Task: estimate the r2SCAN meta-GGA result for an ordered alloy with sulfur at a site fraction x = 1/8 on the nitrogen sublattice of titanium(III) nitride [Fm3̄m] (neutral Ti8N7S cell of symmetry Fm-3m, in tension along [100], other stresses relaxed).
Answer: bond distance r_Ti–S (bond with the largest elongation, ε_tensile = 0%) 2.351 Å, bond distance r_Ti–S (bond with the largest elongation, ε_tensile = 1%) 2.377 Å, bond distance r_Ti–S (bond with the largest elongation, ε_tensile = 2.5%) 2.417 Å, bond distance r_Ti–S (bond with the largest elongation, ε_tensile = 5%) 2.484 Å, bond distance r_Ti–S (bond with the largest elongation, ε_tensile = 7.5%) 2.551 Å and bond distance r_Ti–S (bond with the largest elongation, ε_tensile = 10%) 2.616 Å